Simulation summary

When CsMnTcF6 (Imma) is calculated with DFT-r2SCAN, the V/N is 16.9 Å³/atom.